Compound  Symmetry  Method  Result
cubic V3PdN  Pm-3m, no. 221  PET-MAD-S 1.6 (machine-learned potential)  ΔEf -0.72 eV per atom
tetragonal PtNiCu2  P4/mmm, no. 123  r2SCAN  atomic volume 12.2 Å3/atom